At the PBE level, Tb4Mn3C6 (space group R-3m) shows a formation enthalpy of 0.44 eV per atom.
According to MACE-MPA-0 (machine-learned potential), orthorhombic La2PdCoSi4 (space group Amm2, orthorhombic) (at a pressure of 8 GPa) has a V/N of 17.6 Å3/atom.
At the rev-vdW-DF2 level, trigonal SnReSe4 (space group P-3m1, trigonal) (at a pressure of 2 GPa) shows a DOS within ~0.2 eV of EF of 0.459 states/eV per atom, a spin polarisation near the Fermi level of 52.43 % and a largest local magnetic moment (spin contribution) of 0.863 μ_B.
According to r²SCAN, rhombohedral CuCoOSe (space group R3m, rhombohedral) has a hole conductivity effective mass (directional harmonic mean) of 1.765 mₑ.
According to SCAN, monoclinic Fe2MnPtB4 (space group Pm, monoclinic) has a DOS within ~0.2 eV of EF of 0.479 states/eV per atom, a spin polarisation near the Fermi level of -15.57 % and a largest local magnetic moment (spin contribution) of 2.181 μ_B.
At the PBE level, tetragonal HfZrSe4 (space group I-4m2, tetragonal) (+1.5% [001] uniaxial strain) shows a lowest optical-branch frequency at the BZ center (negative for an imaginary mode) of -28.30 cm⁻¹.
At the LDA level, orthorhombic GaAlAsBi (space group I2_12_12_1, orthorhombic) ((001)-plane biaxial strain: -2%) shows a strain energy of 6.190 meV/atom and a ⟨σ∥⟩ (tension positive) of -1.959 GPa.
According to PBE, monoclinic Fe6Co (space group C2/m, monoclinic) has a unit-cell edge length a of 16.33 angstrom, a b lattice parameter of 4.019 angstrom, a lattice parameter c of 2.465 angstrom, a D_calc of 8.126 g/cm³, a mean NN distance of 2.454 angstrom and a conventional unit cell angle β of 95.74 °.
At the r²SCAN level, Cs2NiF6 (space group Fm-3m) (remark: doubtful: it includes the strain energy of another functional's geometry) shows a formation enthalpy of -2.48 eV per atom.
At the PBE level, trigonal Ga2InN3 (space group P-3m1, trigonal) shows a V/N of 10.8 Å3/atom.
At the PET-OMat-S (machine-learned potential) level, GeBiSbTe4 (space group I-4m2) shows a lowest optical-branch frequency at the BZ center (negative for an imaginary mode) of -108.6 cm⁻¹.
According to r²SCAN, rhombohedral YGaN2 (space group R-3m, rhombohedral) (remark: doubtful: it includes the strain energy of another functional's geometry) has a formation enthalpy of -0.97 eV per atom.